Compound, Symmetry, System, Method, Mean radial displacement of the defect's first coordination shell (positive outward) [Å], Largest displacement of a host atom [Å]
LaLuCO, "R3m, rhombohedral", "neutral missing C atom (V_C), supercell of 28 atoms", DFT-PBEsol, 0.088, 0.167
tin hafnium oxide SnHfO4, "Cmmm, orthorhombic", "neutral missing Sn atom (V_Sn), supercell of 24 atoms", DFT-PBEsol, 0.193, 0.540
LiGa, Fd-3m, "neutral Ga-on-Li antisite, 32-atom cell", DFT-r2SCAN, -0.011, 0.036
Ga4TeSe2S, "P3m1, trigonal", "neutral Te-on-S antisite defect (Te_S), supercell of 32 atoms", PBE+D3(BJ), 0.106, 0.107
InGaN2, P3m1, "neutral Ga vacancy (site 1 of 2), under +1.5% of biaxial strain in the (0001) plane (on the ordered crystal's own axes), 32-atom cell", DFT-PBEsol, 0.269, 0.287
ordered W0.875Mo0.125, "C2/m, monoclinic", "neutral missing Mo atom (V_Mo), supercell of 32 atoms", DFT-r2SCAN, -0.017, 0.033
delafossite AgGaO2, "R-3m, rhombohedral", "neutral missing Ga atom (V_Ga), supercell of 28 atoms", DFT-PBEsol, 0.192, 0.193
Se, "P3121, trigonal", "neutral lattice vacancy (V_Se), supercell of 27 atoms", DFT-PBEsol, -0.081, 0.157
aluminum niobium oxide AlNbO4, "Pbcn, orthorhombic", "neutral missing O atom (V_O) (next to 1 Al and 2 Nb), supercell of 48 atoms", DFT-r2SCAN, 0.052, 0.118
titanium tantalum niobium carbide TiTa2NbC4, "R3m, rhombohedral", "neutral missing Nb atom (V_Nb), supercell of 32 atoms", DFT-PBE, 0.040, 0.066
Hg4TiGeSe8, "C2, monoclinic", "neutral missing Hg atom (V_Hg) (site 2 of 3), supercell of 28 atoms", DFT-r2SCAN, -0.303, 1.266
HfNb2CN2, "P-3m1, trigonal", "neutral missing Nb atom (V_Nb), supercell of 24 atoms", DFT-PBEsol, 0.025, 0.104
ordered W0.5Mo0.5O2, "P-6m2, hexagonal", "neutral missing O atom (V_O) (next to 3 Mo), supercell of 24 atoms", PBE+D3(BJ), -0.009, 0.039
indium aluminum gallium nitride In3Al2GaN6, "Cm, monoclinic", "neutral missing Al atom (V_Al), supercell of 36 atoms", DFT-PBEsol, 0.361, 0.406
ilmenite-type MgMnO3, -, "neutral missing Mg atom (V_Mg), supercell of 40 atoms", DFT-r2SCAN, 0.094, 0.161
LiPd2Sn intermetallic, "Fm-3m, cubic", "neutral Sn-on-Li antisite defect (Sn_Li), supercell of 32 atoms", DFT-r2SCAN, -0.016, 0.099
zirconium nitride ZrN, "P63/mmc, hexagonal", "neutral missing N atom (V_N), +0.8% biaxial strain in the (0001) plane, 36-atom supercell", DFT-PBEsol, 0.047, 0.091
jacutingaite Pt2HgSe3, -, "neutral missing Hg atom (V_Hg), supercell of 36 atoms", DFT (LDA), 0.025, 0.047
PdTeSe, "P3m1, trigonal", "neutral missing Te atom (V_Te), supercell of 27 atoms", DFT (LDA), 0.007, 0.086
Ge3Si, P63mc, "neutral Ge vacancy (next to 1 Ge and 3 Si), 32-atom cell", DFT-PBE, -0.144, 0.528
ScTaB4, Pmmm, "neutral Sc-on-Ta antisite, under -1.5% of biaxial strain in the (001) plane ({10-10} on the underlying hexagonal axes), 24-atom cell", DFT-PBE, 0.002, 0.006
ordered Sn0.125Si0.875, "P-43m, cubic", "neutral Si-on-Sn antisite defect (Si_Sn), supercell of 32 atoms", DFT-r2SCAN, -0.167, 0.167
tungsten molybdenum nitride W2MoN3, "R32, rhombohedral", "neutral missing N atom (V_N), supercell of 24 atoms", DFT-PBEsol, -0.021, 0.056
VMoSTe3, "P3m1, trigonal", "neutral missing Te atom (Va_Te) (site 1 of 3), supercell of 24 atoms", rVV10, 0.420, 1.210
c-BP, -, "neutral missing B atom (V_B), supercell of 54 atoms", DFT-PBE, 0.016, 0.016
Be4ReGa, F-43m, "neutral Ga vacancy, 24-atom cell", DFT-PBEsol, -0.005, 0.115
TaNb5C6, P-6, "neutral Nb vacancy (site 2 of 4), 36-atom cell", DFT-PBEsol, 0.418, 1.017
cadmium mercury zinc sulfide CdHgZn2S4, "Cm, monoclinic", "neutral missing S atom (V_S) (next to 3 Cd and 1 Zn), +1% biaxial strain in the (10-10) plane, 32-atom supercell", DFT-PBEsol, -0.234, 0.488
β-InSe, -, "neutral missing Se atom (V_Se), +1.5% biaxial strain in the (0001) plane, 32-atom supercell", PBE+D3(BJ), -0.257, 0.259
hafnium tantalum niobium carbide HfTaNbC3, "Imm2, orthorhombic", "neutral Nb-on-Hf antisite defect (Nb_Hf), supercell of 30 atoms", DFT-r2SCAN, -0.013, 0.028
Ga2TeSe, P-6m2, "neutral Te vacancy, 32-atom cell", r2SCAN+D3(BJ), -0.260, 0.276
lead tin selenide Pb4SnSe5, "C2/m, monoclinic", "neutral Sn-on-Pb antisite defect (Sn_Pb) (site 1 of 2), supercell of 30 atoms", DFT-PBEsol, -0.051, 0.053